First-principles data

Task: estimate the PBE+D3(BJ) result for monoclinic ordered SnS$_{0.5}$Te$_{1.25}$Se$_{0.25}$ in Pm, monoclinic.
Answer: average DOS within approximately ±0.4 eV of the Fermi level 0.482 states/eV per atom and formation energy referenced to the P2/m phases of Sn$_2$SSe$_3$ and Sn$_2$STe$_3$ 8.810 meV atom⁻¹

Q: What does GGA-PBEsol give for hexagonal YPdAl?
A: The average DOS within approximately ±0.4 eV of the Fermi level is 0.652 states/eV per atom.

Q: What does GGA-PBEsol give for a Pb_Sr center in Sr₂HfRuO₆ in I4/m, tetragonal (1 in 6) (remark: doubtful)?
A: The average DOS within approximately ±0.4 eV of the Fermi level is 0.300 states/eV per atom, the near-E$_F$ spin polarization is -61.72 % and the total spin magnetic moment of the cell is 6 μB.

Task: estimate the rev-vdW-DF2 result for a neutral vacant selenium site (Va$_{Se}$) (site 1 of 4) in trigonal Bi$_3$Sb$_3$Se$_4$S$_2$ in P3m1, trigonal (supercell of 36 atoms) (remark: doubtful).
Answer: average DOS within approximately ±0.4 eV of the Fermi level 0.241 states/eV per atom

Task: estimate the GGA-PBEsol result for a neutral Hf-on-Ti antisite (site 3 of 4) in Hf3TaTi4Si8 in Pm (32-atom cell).
Answer: average DOS within approximately ±0.4 eV of the Fermi level 0.384 states/eV per atom

Q: What does GGA-PBEsol give for tetragonal ordered Zr$_{0.2}$Ti$_{0.8}$N in I4/m, tetragonal?
A: The average DOS within approximately ±0.4 eV of the Fermi level is 0.409 states/eV per atom.

Task: estimate the r²SCAN result for gold substituting for silver (Au$_{Ag}$) (next to 12 Ag) in tetragonal Ag$_3$Al$_4$ in I4/mmm, tetragonal (doped with 16.7% gold) (remark: doubtful).
Answer: average DOS within approximately ±0.4 eV of the Fermi level 0.285 states/eV per atom

Task: estimate the LDA result for antimony substituting for sulfur (Sb$_{S}$) (site 4 of 4) in hexagonal NbW$_2$MoS$_8$ in P-6m2, hexagonal (doped with 12.5% antimony) (remark: doubtful).
Answer: average DOS within approximately ±0.4 eV of the Fermi level 0.125 states/eV per atom

Task: estimate the GGA-PBE result for cobalt substituting for platinum (Co$_{Pt}$) (site 2 of 2) in orthorhombic PdPt$_3$Si$_4$ in Amm2, orthorhombic (doped with 16.7% cobalt).
Answer: average DOS within approximately ±0.4 eV of the Fermi level 0.153 states/eV per atom

Q: What does rev-vdW-DF2 give for orthorhombic ordered PdGe$_{0.5}$Si$_{0.5}$ in Pmn2$_1$, orthorhombic?
A: The average DOS within approximately ±0.4 eV of the Fermi level is 0.282 states/eV per atom.

Task: estimate the GGA-PBEsol result for half-Heusler LiInSn.
Answer: average DOS within approximately ±0.4 eV of the Fermi level 0.132 states/eV per atom

Task: estimate the LDA result for arsenic substituting for selenium (As$_{Se}$) (site 2 of 5) in trigonal ordered TaWSe$_{2.5}$Te$_{1.5}$ in P3m1, trigonal (site fraction 1/15) (remark: doubtful).
Answer: average DOS within approximately ±0.4 eV of the Fermi level 0.473 states/eV per atom

Task: estimate the GGA-PBEsol result for a neutral vacant germanium site (Va$_{Ge}$) (site 2 of 7) in trigonal PbGe$_7$ in P3m1, trigonal (supercell of 32 atoms) (remark: doubtful).
Answer: average DOS within approximately ±0.4 eV of the Fermi level 0.246 states/eV per atom

Q: What does GGA-PBE give for carbon substituting for nitrogen (C$_{N}$) (next to 2 Hf, 2 Ti and 2 Zr) in orthorhombic ordered Hf$_{0.25}$Zr$_{0.5}$Ti$_{0.25}$N in Cmmm, orthorhombic (doped with 12.5% carbon)?
A: The average DOS within approximately ±0.4 eV of the Fermi level is 0.358 states/eV per atom.

Task: estimate the PW91 result for Pt substituting for Ru in C15 LaRu2 in Fd-3m (1 in 16).
Answer: average DOS within approximately ±0.4 eV of the Fermi level 1.342 states/eV per atom

Q: What does GGA-PBEsol give for rhombohedral Li$_2$Si in R-3m, rhombohedral?
A: The average DOS within approximately ±0.4 eV of the Fermi level is 0.190 states/eV per atom.

Task: estimate the r²SCAN result for orthorhombic IrPdSi$_2$ (100) in Pmn2$_1$, orthorhombic (5.3 Å thick).
Answer: average DOS within approximately ±0.4 eV of the Fermi level 0.348 states/eV per atom

Q: What does GGA-PBEsol give for a neutral Zn vacancy in NiCuZn2 in Pmmm (32-atom cell)?
A: The average DOS within approximately ±0.4 eV of the Fermi level is 0.385 states/eV per atom.

Task: estimate the GGA-PBEsol result for hexagonal Pt$_2$Sn$_3$ in P6$_3$/mmc, hexagonal (remark: doubtful).
Answer: average DOS within approximately ±0.4 eV of the Fermi level 0.293 states/eV per atom

Q: What does GGA-PBEsol give for tetragonal RuNiAl$_2$ in P4/mmm, tetragonal?
A: The average DOS within approximately ±0.4 eV of the Fermi level is 0.381 states/eV per atom.

Q: What does PBE+D3(BJ) give for Sn4As3P in Pm-3m?
A: The average DOS within approximately ±0.4 eV of the Fermi level is 0.347 states/eV per atom, the formation energy referenced to the Fm-3m phases of SnP and SnAs is 11.12 meV atom⁻¹, the isotropic shear modulus μ (Hill approximation) is 40.06 GPa, the VRH Young's modulus is 101.4 GPa, the maximum zone-centre vibrational frequency of the computational cell is 177.7 1/cm and the ν$_{VRH}$ is 0.266.

Q: What does GGA-PBEsol give for tetragonal ordered Zn$_{0.5}$Cd$_{0.5}$O in P4/mmm, tetragonal?
A: The average DOS within approximately ±0.4 eV of the Fermi level is 0.043 states/eV per atom and the formation energy referenced to the Fm-3m phases of CdO and ZnO is 109.1 meV atom⁻¹.

Task: estimate the GGA-PBEsol result for a 2D sheet of WZrS$_3$Te.
Answer: average DOS within approximately ±0.4 eV of the Fermi level 0.559 states/eV per atom

Task: estimate the GGA-PBE result for orthorhombic Ni$_3$AgCu$_2$Sn$_2$ in Cmmm, orthorhombic.
Answer: average DOS within approximately ±0.4 eV of the Fermi level 0.529 states/eV per atom

Q: What does SCAN give for tetragonal ordered ZrMo$_{0.5}$W$_{0.5}$Te$_8$ in I422, tetragonal?
A: The average DOS within approximately ±0.4 eV of the Fermi level is 0.301 states/eV per atom.

Q: What does GGA-PBEsol give for a neutral vacant cobalt site (Va$_{Co}$) in CaF2-type CoSi$_2$ (supercell of 24 atoms)?
A: The average DOS within approximately ±0.4 eV of the Fermi level is 0.338 states/eV per atom.

Task: estimate the r²SCAN result for tetragonal Ba$_2$IrO$_4$ in I4/mmm, tetragonal.
Answer: average DOS within approximately ±0.4 eV of the Fermi level 0.429 states/eV per atom

Q: What does GGA-PBEsol give for bismuth substituting for tin (Bi$_{Sn}$) in trigonal SnSi$_2$Ge$_3$ in P3m1, trigonal (site fraction 1/4)?
A: The average DOS within approximately ±0.4 eV of the Fermi level is 0.171 states/eV per atom.

Task: estimate the r²SCAN result for magnesium substituting for silicon (Mg$_{Si}$) (next to 1 Ge and 3 Si) in rhombohedral Si$_2$CGe in R3m, rhombohedral (site fraction 1/14).
Answer: average DOS within approximately ±0.4 eV of the Fermi level 0.123 states/eV per atom

Q: What does PBE+D3(BJ) give for antimony substituting for tin (Sb$_{Sn}$) (site 2 of 2) in orthorhombic MoReSn$_2$S$_8$ in Pmm2, orthorhombic (site fraction 1/4)?
A: The average DOS within approximately ±0.4 eV of the Fermi level is 0.343 states/eV per atom.

Q: What does r²SCAN give for a neutral vacant carbon site (Va$_{C}$) in rock salt NbC (supercell of 32 atoms)?
A: The average DOS within approximately ±0.4 eV of the Fermi level is 0.367 states/eV per atom.

Q: What does GGA-PBEsol give for a neutral vacant niobium site (Va$_{Nb}$) (site 1 of 2) in tetragonal Ti$_4$Nb$_3$Al$_9$ in P4/mmm, tetragonal (supercell of 32 atoms) (remark: doubtful: the average over energy may be far from the value at the Fermi level itself, and can even change the other way)?
A: The average DOS within approximately ±0.4 eV of the Fermi level is 0.653 states/eV per atom.